1. a single Ti adatom on Ni(100): RPBE d(ad–Ni), shortest, most stable site 2.31 Å, height above the topmost atom of the clean surface at the most stable adsorption site 1.48 Å, Bader charge at the preferred adsorption site 1.05 e, adatom local spin magnetic moment, magnitude, by Hirshfeld analysis at the energetically most favorable site 0.46 μ_B